[GGA-PBEsol] Na2ZnBr4 (space group Cmmm), biaxially strained by -1% in the (001) plane: mean electron effective mass = 0.36 electron masses
[sX-LDA] BiInF6 (space group R-3) (remark: doubtful: it relaxed to a cell whose proportions differ from the given one's by over 8%): mean electron effective mass = 0.59 electron masses
[EV93] MgLi4P2 (space group P42/mnm): mean electron effective mass = 0.66 electron masses
[GGA-PBEsol] MgCd4Zn3S8 (space group P3m1), +1.6% strain applied along the [0001] axis: mean electron effective mass = 0.15 electron masses
[GAM] SrHfPb2O6 (space group F-43m): mean electron effective mass = 0.37 electron masses
[LDA] CaInAlSe4 (space group I-4), biaxially strained by +1% in the (100) plane: mean electron effective mass = 0.28 electron masses
[HSE12] scandium dioxide (space group C2/m): mean electron effective mass = 1.45 electron masses
[mBJ] SrCaCu4O4 (space group I-4m2): mean electron effective mass = 0.61 electron masses